PBEsol with a finer k-mesh on r²SCAN+rVV10 geometries run on shorted metal-ferroelectric-metal structure of Pca2_1 Hf0.5Zr0.5O2(001) with C-terminated TiC(111) as top and bottom electrodes, 8 cation planes thick, ordered alloy, rock-salt TiC strained to fit the film, single domain, polarization counted from cubic fluorite (remark: the same calculation in r2SCAN+rVV10 missed its lab check; an electrode reconstructed; an interface reacted; includes any change in the interface's bonding) finished: ferroelectric modulation of the electron barrier height (polarisation away from minus towards the electrode) = -0.20 eV
DFT (r2SCAN) run on Gd,Sc-codoped polar orthorhombic (Pca2_1) HfO2 with Gd on 6.25% and Sc on 6.25% of the cation sites and compensating vacancies on 3.12% of the O sites, stress-free, one quasi-random Hf28Gd2Sc2O62 cell, uniform polarization reversal with the polar and spacer layers swapping roles (remark: not checked against measurements) finished: polarization switching barrier = 47.7 meV per formula unit, E_reversed − E_initial (dopants fixed in place) = 15.8 meV per formula unit, switched charge density along c divided by two (P_s) = 43.6 μC/cm2
DFT (LDA) run on Pca2₁ ZrO2 with 6.25% Sc on cation sites, compensated by vacancies on 1.56% of O sites, stress-free, one quasi-random Zr30Sc2O63 cell, single domain, axis 1 the long one and 3 along the polarization as counted from fluorite (remark: not checked against measurements) finished: stiffness matrix element C11 = 386 GPa, stiffness matrix element C22 = 386 GPa, stiffness matrix element C33 = 379 GPa, stiffness matrix element C23 = 134 GPa, stiffness matrix element C13 = 129 GPa, stiffness matrix element C12 = 163 GPa
RPBE//rev-vdW-DF2 run on TiF2 [Fm-3m] (remark: not checked against measurements; open d shells are described poorly without a U) finished: harmonic formation free energy at 200 °C relative to solid Ti and gaseous F2 at 1 bar = -2.306 eV per atom, harmonic formation free energy at 300 °C relative to solid Ti and gaseous F2 at 1 bar = -2.249 eV per atom, harmonic formation free energy at 400 °C relative to solid Ti and gaseous F2 at 1 bar = -2.194 eV per atom
HSE06-D3(BJ)//r²SCAN+rVV10 run on Si0.5Ge0.5(100)-(2×1) with one H per dimer atom, etch step (*Ge)2(*SiH)GeH + HCl(g) → (*Ge)2(*SiH)GeCl + H2(g) (HCl replacing H), 1.22 nm² cell (remark: r2SCAN+rVV10 missed its lab check on barriers; one random arrangement of the alloy) finished: activation energy E_a, referenced to the adsorbed state = 1.21 eV, E_TS relative to the separated reactants = 0.97 eV, transition-state energy relative to the adsorbed products = 1.70 eV, overall activation energy with desorption included, taken as the largest climb from any state to a later one = 1.21 eV
harmonic transition-state theory on rev-vdW-DF2 run on fluorine-assisted abstraction CH3OH* + F* → CH3O* + HF* on Ir(111) precovered with 11.6 F per nm², 1.03 nm² cell (remark: this method missed its lab check on clean surfaces' barriers; only an estimate, as no saddle converged; may be too fast, as any rise to the separated fragments isn't counted) finished: log10 k_fwd (s⁻¹ per site, unit coverages) at 200 °C = 8.9, log10 k_fwd (s⁻¹ per site, unit coverages) at 300 °C = 9.7, log10 k_fwd (s⁻¹ per site, unit coverages) at 400 °C = 10.2
r²SCAN+rVV10 run on single-layer GeS with the SnS-type structure, at -1% biaxial strain, uniform polarization reversal at fixed lattice, s is the path length over all atoms (remark: not checked against measurements) finished: metal polar displacement (armchair, s = 0.17 Å) = 0.59 Å, metal polar displacement (armchair, s = 0.4 Å) = 0.44 Å, metal polar displacement (armchair, s = 0.68 Å) = 0.24 Å, metal polar displacement (armchair, s = 1.08 Å) = 0.02 Å, metal polar displacement (armchair, s = 1.43 Å) = 0.00 Å
optB88-vdW//rev-vdW-DF2 run on CH2CNCH2 on Si-terminated NiSi2(111) (remark: the same calculation in rev-vdW-DF2 missed its lab check) finished: formation energy relative to CH4(g), NH3(g) and H2(g) = 3.93 eV
DFT (r2SCAN) run on amorphous InGaO_x (In/Ga = 1/1), O atom (neighbours Ga at 1.87 Å (which has 4 O), Ga at 1.89 Å (5 O), In at 2.02 Å (5 O)), defect-free, quenched sample 3 (remark: not checked against measurements; a learned potential made the glass) finished: O 1s binding energy shift in the initial-state approximation, relative to the O mean in the pristine film = -0.08 eV
PBE0-D3(BJ)/SMD//B3LYP-D4 run on aqueous W-O scission with OH⁻ as the etching species (WO2(OH)-OWO2OH cluster for WO3), 6 further explicit waters, etchant at 1 mol/L, hydrolysis (remark: this method missed its lab check; the metal has fewer neighbors than in many solids, so may react far more easily than its film; the metal may hold too few waters; ωB97M-V's barriers on metals are below measured ones; forms with a further bridge, which can be much lower, were left out) finished: activation free energy at 25 °C (largest rise from the reactants or any earlier minimum) = 13.5 kJ mol⁻¹, log10 of the reaction rate per bond in 1/s from the Eyring equation at 25 °C with 1 M etchant = 10.4
HSE06 on r²SCAN+rVV10 geometries run on tetragonal P42/nmc HfO2 with V substituting 6.25% of the cation sites and N substituting 3.12% of the anion sites, stress-free, one quasi-random Hf30V2O62N2 cell (remark: the same calculation in r2SCAN+rVV10 missed its lab check) finished: total energy relative to the ferroelectric orthorhombic phase (Pca21) = 35.1 meV per formula unit
DFT (r2SCAN) run on oxygen vacancy near the a-Al2O3/a-InGaZn4O7 interface, 2.1 Å into the amorphous Al2O3 from interface 2, total charge +1, reaction: H in the O vacancy → the vacancy + H on a nearby anion (remark: one path at one site in one model; the reactants have a lower arrangement; only H's modes are counted; not checked against measurements) finished: zero-point energy correction to the forward activation energy, with hydrogen = -0.061 eV, zero-point vibrational energy (ZPVE) correction to the forward barrier height, deuterium case = -0.043 eV, zero-point energy correction to the reverse barrier for hydrogen = -0.171 eV, ZPE correction to the reverse activation energy (D) = -0.121 eV, ΔZPE of reaction for H = 0.110 eV, zero-point energy contribution to ΔE of reaction, with deuterium = 0.078 eV